DFT results

* P at the Σ11 (113)[1-10] symmetric tilt grain boundary in fcc Ag, one solute atom per 0.70 nm²: GGA-PBEsol (remark: the same calculation in r2SCAN missed its lab check) segregation energy at the most stable site, relative to a substitutional site in bulk Ag (negative = favorable segregation) -0.13 eV